Calculated properties

amorphous HfO₂ bearing 6.7 OH groups per square nanometer, C atom (in a molecule with no bond to the surface; bonded to H, 2 C and Ru; one of 8 alike) of intact adsorbed Ru(EtCp)2, coverage = 0.84/nm2
functional: r2SCAN on r2SCAN+rVV10 geometries
remark: one small patch, and a learned potential made the glass
Bader atomic charge q(C) in the electronic ground state: -0.15 e
q_Bader(C) with the core hole (hole charge included): -1.22 e
ΔN_Bader of the adsorbate (core-hole state minus ground state, overestimates charge transfer): 0.07
highest minus lowest initial-state C 1s core-level shift (CLS) among like atoms: 0.17 eV

α-cristobalite SiO2(101) with 4.9 single silanols per nm², C atom (in CH6AlN2; bonded to 3 H and Al) of the adsorbed product of the step O-AlMe2* + N2H4 → O-AlMe(NHNH2)* + CH4 (earlier: AlMe3 monomer binds at O-H and loses Me as CH4), coverage 0.61 per nm²
functional: r2SCAN on r2SCAN+rVV10 geometries
remark: the product may have lower forms
Bader atomic charge q(C) in the electronic ground state: -0.72 e
q_Bader(C) with the core hole (hole charge included): -1.36 e
ΔN_Bader of the adsorbate (core-hole state minus ground state, overestimates charge transfer): 0.10

bare W(110), C atom (bonded to H, 2 C and Ru; C-C 1.44 to 1.47 Å, C-Ru 2.24 Å) of intact adsorbed (benzene)(1,3-cyclohexadiene)ruthenium, coverage 0.88 per nm²
functional: r2SCAN on r2SCAN+rVV10 geometries
remark: partly dissociated, with a bond stretched by over 18%
Bader atomic charge q(C) in the electronic ground state: -0.20 e
q_Bader(C) with the core hole (hole charge included): -1.21 e
ΔN_Bader of the adsorbate (core-hole state minus ground state, overestimates charge transfer): 0.84

bare Ir(111) surface, C atom (in C5H4; bonded to H and 2 C, and to Ir of the surface; C-C 1.42 to 1.48 Å, C-surface Ir 2.32 Å; one of 2 alike) of the adsorbed product of the step C5H5* → C5H4* + H* (earlier: Cp is adsorbed alone), coverage = 0.98/nm2
functional: r2SCAN on r2SCAN+rVV10 geometries
remark: the product may have lower forms
Bader atomic charge q(C) in the electronic ground state: -0.10 e
q_Bader(C) with the core hole (hole charge included): -1.18 e
ΔN_Bader of the adsorbate (core-hole state minus ground state, overestimates charge transfer): 0.87

Si(100)-(2×1) slab with one OH at the same end of every dimer in a row and one H at the opposite end, C atom (in a molecule with no bond to the surface; bonded to H and 2 N; C-N 1.32 to 1.34 Å) of intact adsorbed 1,2,4-triazole, coverage = 0.85/nm2
functional: r2SCAN on r2SCAN+rVV10 geometries
remark: the surface is metastable, as it has a lower form
Bader atomic charge q(C) in the electronic ground state: 1.09 e
q_Bader(C) with the core hole (hole charge included): -0.19 e
ΔN_Bader of the adsorbate (core-hole state minus ground state, overestimates charge transfer): 0.09

clean (0001) surface of β-Si₃N₄, C atom (bonded to 2 H, N and C; C-N 1.46 Å, C-C 1.53 Å; one of 3 alike) of intact adsorbed Zr(NEtMe)4, coverage = 0.67/nm2
functional: r2SCAN on r2SCAN+rVV10 geometries
remark: the surface is metastable, as it has a lower form; partly dissociated, with a bond stretched by over 18%
Bader atomic charge q(C) in the electronic ground state: 0.40 e
q_Bader(C) with the core hole (hole charge included): -0.72 e
ΔN_Bader of the adsorbate (core-hole state minus ground state, overestimates charge transfer): 0.22
highest minus lowest initial-state C 1s core-level shift (CLS) among like atoms: 0.23 eV